crystal & space group & system & method & result \\
\hline
orthorhombic HfZrNi$_{2}$Al$_{2}$ intermetallic & Amm2, #38 & -1% isotropic strain within the (001) plane & GGA-PBEsol & unit cell dimension a 6.792 angstrom; lattice parameter b 11.71 angstrom; cell length c 6.886 angstrom; density ρ 8.024 g/cm^3; mean nearest-neighbour distance 2.533 angstrom; shortest bond length from Zr to its first coordination sphere 2.648 angstrom \\
rhombohedral Bi1 S1 Sb1 Te2 & R3m, #160 & - & PET-MAD-S 1.6+D3(BJ) (machine-learned potential) & lowest zone-center optical phonon frequency (negative if imaginary) 38.75 1/cm \\
Ge1 Sb2 Se2 Te2 & - & sheet, -1% in-plane uniaxial strain perpendicular to the shortest lattice vector & rVV10 & mean nearest-neighbour distance 2.896 angstrom; vertical distance between the top and bottom atoms 11.06 angstrom; shortest bond length from Te to its first coordination sphere 3.006 angstrom; longest Te bond length in the first coordination shell 3.210 angstrom; resulting in-plane strain in the transverse direction 0.312 % \\
S & P3221 & - & HSE & theoretical E$_{g}$ (direct) 3.145 eV \\
tetragonal palladium gallium arsenide (Pd$_{5}$GaAs) & P4/mmm, #123 & - & SevenNet-l3i5 (machine-learned potential) & volume per atom 15.9 Å3/atom \\
tetragonal barium strontium zirconium oxide (BaSrZr$_{2}$O$_{6}$) & P4/mmm, #123 & +1.6% [001] uniaxial strain & r²SCAN & electron effective mass m* 0.52 mₑ \\
orthorhombic O6 Si2 Zr1 & C222, #21 & -1.2% isotropic strain within the (001) plane & GGA-PBEsol & E(ε) − E(0) 1.541 meV atom⁻¹; average in-plane normal stress (+ tensile, − compressive) -1.152 GPa \\
monoclinic ordered NiSi$_{0.25}$Ge$_{0.75}$ & Pm, #6 & - & GGA-PBEsol & formation energy -0.42 eV/atom \\